- POCl₃ adsorbed on the hydroxylated α-Al₂O₃ (0001) surface (15.3 bridging OH nm⁻²), molecular adsorbate, areal density 0.73 nm⁻²: ωB97M-V//r2SCAN+rVV10 (remark: not checked against measurements) adsorption energy (negative if bound) -0.61 eV
- P21/c Hf₀.₅Zr₀.₅O₂ with 18.8% of the cations replaced by Nd, charge-balanced by O vacancies at 4.69% site concentration, zero stress, one Hf₁₃Zr₁₃Nd₆O₆₁ special quasirandom structure (SQS): r2SCAN+rVV10 (remark: a more distorted form of the stress-free monoclinic phase is lower) effective coordination number around Nd 6.6, mean bond distance of Nd to its bonded neighbours 2.360 Å, effective coordination number around Hf 6.5, mean bond distance of Hf to its bonded neighbours 2.130 Å, effective coordination number around Zr 6.2, mean bond distance of Zr to its bonded neighbours 2.124 Å
- one Ag adatom on pristine θ-TaN(0001) with Ta termination: rev-vdW-DF2 adatom–Ta bond length (shortest) at the most stable site 2.79 Å, adsorption height at the most stable site, measured from the clean surface's topmost atom 2.20 Å, net atomic charge from Bader analysis at the most stable site -0.36 e, magnitude of the adatom's Hirshfeld magnetic moment (spin only) at the lowest-energy site 0.00 Bohr magnetons
- α-cristobalite SiO₂(101) with 4.9 single Si-OH groups per nm², etch step (*O)SiF3 + HF(g) → *OH + SiF4(g) (HF breaking the last Si-O back bond; once the site has reacted with 2 HF), A = 1.63 nm² per surface cell: transition-state theory on RPBE//r2SCAN+rVV10 (remark: r2SCAN+rVV10 missed its lab check on barriers) log10 of the rate of passing over the activation barrier in s⁻¹ per available site, gas reactant at 1 Torr, 25 °C -16.0, log10 of the rate of passing over the activation barrier in s⁻¹ per available site, gas reactant at 1 Torr, 250 °C -8.3, log10 of the rate of passing over the activation barrier in s⁻¹ per available site, gas reactant at 1 Torr, 600 °C -4.1, log10(k/s⁻¹) from the adsorbed state at 25 °C -11.3, log10(k/s⁻¹) from the adsorbed state at 250 °C -1.1, log10(k/s⁻¹) from the adsorbed state at 600 °C 4.3
- single Mo atom adsorbed on clean TiN(100): rev-vdW-DF2 (remark: the same calculation in r2SCAN+rVV10 missed its lab check on metal adatoms; functionals disagree on its spin) E_ads (vs. isolated atom, negative = bound) -2.823 eV
- a-Si₃N₄ slab terminated by NH₂ (4.3 nm⁻²) and NH (4.3 nm⁻²), reaction NH2* + BuCCH → C6H9* + NH3 (BuCCH = 1-hexyne), A = 1.16 nm², P = 10 Pa: transition-state theory on ωB97M-V//r2SCAN+rVV10 (remark: r2SCAN+rVV10 missed its lab check on sticking probabilities; its edge-sharing tetrahedra may be unusually reactive; one patch of a glass that a learned potential made; the slab has a lower form; with estimated vibrations) log10 of net reaction events per site per second at 150 °C, disregarding competing reactions -15.6, log10 of net reaction events per site per second at 250 °C, disregarding competing reactions -12.8, log10 of net reaction events per site per second at 350 °C, disregarding competing reactions -10.9, log10 of net reaction events per site per second at 450 °C, disregarding competing reactions -9.5
- 2H-WSe₂, silicon interstitial defect, at the chemical-potential limit giving the lowest formation energy, Δμ(Si) = -0.22 eV (elemental reference): r2SCAN+rVV10 with HSE06 band edges (remark: a lower state may be missing; not checked against measurements) formation energy E_f of the defect with charge +2 for a Fermi level at the top of the valence band 2.85 eV, formation energy E_f of the defect with charge +1 for a Fermi level at the top of the valence band 3.67 eV, formation energy E_f of the defect with charge 0 for a Fermi level at the top of the valence band 4.37 eV, formation energy E_f of the defect with charge -1 for a Fermi level at the top of the valence band 5.15 eV, formation energy E_f of the defect with charge -2 for a Fermi level at the top of the valence band 6.02 eV, E_form (E_F at midgap) 4.35 eV
- Co(0001) with 1.2 Br per nm² on its terrace, etch step *CoBr + *Br → CoBr2(g) (the Co is an adatom, and takes Br from the terrace), 0.84 nm² cell: RPBE//r2SCAN+rVV10 (remark: not checked against measurements; a higher saddle may lie on the way; the saddle may be that of another motion) energy barrier 0.15 eV, reverse barrier from the adsorbed products 0.01 eV
- clean Si(001)-2×1, reaction N (adatom) + Si (top layer) → N (top layer) + Si (adatom) (incorporation of an adatom), 2.36 nm² cell: r2SCAN+rVV10 mean N–host bond length (N as an adatom) 1.65 Å, mean bond length ⟨d(N–host)⟩ for N in the first surface layer 1.81 Å
- gas-phase dissociative electron attachment e⁻ + SnH2(OMe) → SnH2⁻ + OCH3: B2GP-PLYP-D3(BJ)//ωB97X-D3(BJ) (remark: not checked against measurements) thermochemical threshold at 0 K 1.08 eV
- glassy TiO₂, reaction Ti-O + H2 → Ti-H + H-O of one molecule with one Ti-O bond, single typical site: bond length 1.92 Å, Ti under attack with 6 O neighbors, departing O with 3 Ti neighbors and angles to the bond of 102° and 160°: transition-state theory on r2SCAN+rVV10 (remark: not checked against measurements; a learned potential made the glass; the search is unsure in glasses with a metal; reducing the cations instead may be far more favourable; the attacked bond doesn't fully break; no tunnelling or back reaction) log10 rate coefficient (s⁻¹, molecule already at the bond, 400 °C) -1.4, log10 per-bond rate (s⁻¹, equilibrated with 1 bar of gas, 400 °C) -10.6, log10 rate coefficient (s⁻¹, molecule already at the bond, 900 °C) 4.3, log10 per-bond rate (s⁻¹, equilibrated with 1 bar of gas, 900 °C) -3.5
- InAs (F-43m) with Si on 6.25% of the In sites (1.1×10²¹ cm⁻³), periodic array of neutral dopants, at the undoped r2SCAN+rVV10 lattice, no spin-orbit coupling: HSE06 on r2SCAN geometries (remark: not checked against measurements) doped-to-undoped band velocity ratio at the Fermi surface, corrected for supercell band folding 0.97, Bloch character of the unfolded band at the Fermi energy 85 %, proportion of the band's wavefunction weight on Si sites at E = E_F 6.3 %, contribution of the replaced host atom to the band at the Fermi surface before doping 3.3 %
- reaction NiCl₂(OH₂)(g) + e⁻ → NiCl₂⁻(g) + H₂O⁺(g) + e⁻: r2SCAN-D4//ωB97X-D3(BJ) (remark: not checked against measurements) thermochemical threshold at 0 K 10.45 eV
- Mg substituting for Zn at the 180° domain wall on (10-10) in wurtzite ZnO, IDB* (zigzag) domain wall, total defect charge q = 0, one per 101 Å² of wall area: r2SCAN on r2SCAN+rVV10 geometries (remark: not checked against measurements) defect–domain-wall binding energy (positive = attractive) 0.017 eV, abs(E_domain 1 − E_domain 2) of the defect 0.000 eV
- amorphous In-Zn oxide (In:Zn = 5:1), O atom (bonded to 4 In; to 3 In and 1 Zn without the defect; 3.45 Å from the defect) at interstitial H (charge -1; as a hydroxyl; nearest metals Zn at 2.5 Å, In at 2.6 Å, In at 2.8 Å, In at 2.9 Å and In at 2.9 Å): r²SCAN (remark: such values missed their lab check; a learned potential made the glass; it may ionize in a larger cell; metals trap two of the electrons, and in HSE06 such forms are almost never as stable as charge +1; includes a lasting rearrangement of the glass) ¹⁷O NMR quadrupolar coupling parameter C_Q 2.28 MHz, quadrupolar asymmetry parameter η_Q 0.46
- layered hexagonal (held flat) Al0.75Sc0.25N with La on 16.7% of the cation sites, clamped to the wurtzite phase's (0001) plane at +3% biaxial strain, one quasi-random Al28Sc12La8N48 cell: PBEsol (remark: not checked against measurements) energy relative to the wurtzite film 146.2 meV per formula unit
- gas-phase reaction Al(CH3CH(CH3)O)(CH3)2 + Si(NH2)(OSiH3)3 → Al(NHSi(OSiH3)3)(CH3)2 + CH3CH(CH3)OH, second reactant: a molecular model of an amino group on oxide; surface modeled: silicon oxynitride: PBE0-D3(BJ)//ωB97X-D3(BJ) (remark: not checked against measurements; the pair has a much lower bound form, so the molecule may stay on the site instead; the new group bends back onto the metal, which a surface may not allow) molar reaction enthalpy Δ_rH at T = 298 K 21.8 kJ/mol
- amorphous In-Ga-Zn-O (In:Ga:Zn = 2:1:1), O atom (bonded to 3 In; 3.95 Å from the defect) at an O vacancy holding one H (charge +1; as H on metal; the missing O was bonded to 4 In; nearest metals In at 2.0 Å, In at 2.3 Å, In at 2.5 Å, In at 2.7 Å and In at 3.6 Å): r²SCAN (remark: not checked against measurements; a learned potential made the glass; without the cell's charged background, about 0.2 eV higher per unit of positive charge; with the core hole its sign may differ) initial-state chemical shift of the O 1s binding energy from its mean in the defect-free film -0.12 eV, O 1s binding energy shift without final-state effects, relative to the same atom in the absence of the defect 0.23 eV
- As(OEt)3 adsorbed on bare Cu(111), molecular adsorbate, areal density 0.67 nm⁻²: r2SCAN+rVV10 (remark: at best metastable, as a reacted form is lower in r2SCAN+rVV10) adsorption-induced deformation energy of the surface 0.06 eV, adsorbate distortion energy 0.06 eV, interaction energy of adsorbate and substrate frozen in their adsorbed geometries -1.78 eV, non-local dispersion part of the adsorption energy -0.79 eV
- glassy Hf₂Si₂O₅N₂, reaction Si-O + H2O → Si-OH + H-O of one molecule with one Si-O bond, at one 1.64 Å bond picked for a low transition state, with the attacked Si bonded to 3 O and 1 N, and the leaving O to 1 Si and 2 Hf at angles of 90° and 138° to the bond, with the molecule beside it, before it reacts: r2SCAN+rVV10 (remark: a learned potential made the glass; other bonds change too) distance between the attacked Si and the leaving O 1.65 Å, distance between the attacked Si and the O of the molecule 3.45 Å, distance between the attacking molecule's oxygen and the transferring hydrogen 0.99 Å, internuclear distance r from the migrating H to the leaving-group O 3.06 Å
- Cl2 adsorbed on bare MgO(100), coverage 0.71 per nm², intact: r2SCAN+rVV10 adsorption-induced deformation energy of the surface 0.08 eV, adsorbate distortion energy 0.18 eV, interaction energy of adsorbate and substrate frozen in their adsorbed geometries -1.01 eV, non-local dispersion part of the adsorption energy -0.14 eV, ΔE_ZPE on adsorption 0.02 eV, maximum adsorbate vibrational wavenumber (harmonic approximation) 372 cm-1
- amorphous Ta₂O₅ film surface with an areal OH density of 4.7/nm², MoCl5 adsorbed on a full inhibitor layer of aniline (bound by aniline + OH* → C6H6N* + H2O; 3.9 per nm²), A = 1.27 nm², P = 10 Pa: transition-state theory on r2SCAN+rVV10 (remark: not checked against measurements; its electronic state is in doubt; one patch of a glass that a learned potential made; the adsorbed precursor is ionized, so this holds only at about one per cell; the slab has a lower form; with estimated vibrations) log10 θ_eq of the intact molecule at 400 °C, neglecting reactions -6.4
- HfO₂ in the centrosymmetric orthorhombic Pbcn structure with lanthanum substituting for 6.25% of the cations and fluorine for 3.12% of the anions, zero stress, one Hf₃₀La₂O₆₂F₂ special quasirandom structure (SQS): r2SCAN+rVV10 effective coordination number around F 2.6, mean bond distance of F to its bonded neighbours 2.237 Å
- amorphous InZnO_x (In/Zn = 2/1), In atom (bonded to 6 O at 2.09 to 2.41 Å), no defects, quench #2: r2SCAN with semicore states (remark: such values missed their lab check, which had only other elements; a learned potential made the glass) QCC C_Q for In-115 -323 MHz